Calculations on F diffusion along the coincidence interface of Rh(111) with TiN(001) (matched at 16:11 surface cells, rotated by 4.3°, TiN strained by 2.4% and -0.8%) with r²SCAN (remark: this method missed its lab check; an idealized interface) yield an activation energy for migration of the F–vacancy pair on Rh sites along [-101] of 1.69 eV, an activation energy for migration of the F–vacancy pair on Rh sites along [1-21] of 1.69 eV, a barrier to interstitial diffusion of F along [-101] of 1.05 eV and a barrier to interstitial diffusion of F along [1-21] of 1.05 eV.